molybdenum (Mo) (Im-3m, cubic), Pt solute substituting for Mo at the screw dislocation with Burgers vector 1/2⟨111⟩, b = 1/2⟨111⟩, line direction ⟨111⟩, defect spacing of 8.1 Å along the line by PBEsol → distance between Pt and its closest neighboring atom in the bulk 2.75 angstrom, Löwdin charge of Pt in the bulk 0.34 e
Si (Fd-3m), Pt on Si's site at the Lomer edge dislocation, Burgers vector 1/2⟨110⟩, line along ⟨110⟩, glide plane (001), core structure: 5/7 ring, one defect per 15.4 Å of line by r2SCAN (remark: the crystal between the cell's cores is strongly sheared) → shortest interatomic distance to Pt at the core in charge state 0 2.29 angstrom, Löwdin charge on Pt at the dislocation core in charge state 0 0.37 e, separation between the most favourable binding site and the centre of the dislocation core in charge state 0 8.5 angstrom, excess Voronoi volume, in the undecorated dislocation core, of the lowest-energy site for defect charge 0 1.3 %
wolfram (W) (Im-3m, cubic), Pt solute substituting for W at the screw dislocation with Burgers vector 1/2⟨111⟩, b = 1/2⟨111⟩, line direction ⟨111⟩, defect spacing of 8.2 Å along the line by PBEsol → d$_{NN}$(Pt) at the dislocation core 2.68 angstrom, net charge of Pt at the dislocation core from Löwdin population analysis 0.39 e, distance of the lowest-energy site from the dislocation core centre 1.6 angstrom, percentage excess in Voronoi volume at its preferred site in the pristine core 3.4 %